DFT results

| Compound | Symmetry | System | Method | Remark | Result |
|---|---|---|---|---|---|
| Al-Cu compound AlCu | Pmmn, no. 59 | under biaxial strain of +3.6% in the (010) plane, other dimensions fixed | DFT (r2SCAN) | - | lowest optical phonon at the zone centre (negative if imaginary) 113.4 cm⁻¹ |
| SnHfGe2 | R3m | - | DFT (PBE) | without LO-TO splitting | top optical phonon 210 cm⁻¹ |
| SrIn2SbP | P63mc | +1.5% uniaxial strain along [0001] | DFT (PBE) | - | mean transverse strain -0.355 % |
| ordered Ga0.5Al0.5Bi | P3m1, no. 156 | - | PET-OMat-S (machine-learned potential) | - | volume 33.8 Å³ per atom |